[r²SCAN] SmPm₂CeN₄ (P2/m, monoclinic): atomic moment of Ce leaving out the 4f moments on Pm and Sm = 0.42 Bohr magnetons